With r2SCAN, we obtain for VPd<sub>3</sub>Au<sub>12</sub> (P4/mmm) a density of electronic states at ε<sub>F</sub> of 0.48 per eV per atom.
With r2SCAN, we obtain for ZrV<sub>2</sub>Mo (Immm) a density of electronic states at ε<sub>F</sub> of 1.04 per eV per atom.